Simulation summary

Within HSE06, cubic HfFe5 (F-43m) ([110] axis strained uniaxially by +1.2%) is found to have a net moment of 2.05 μB per atom.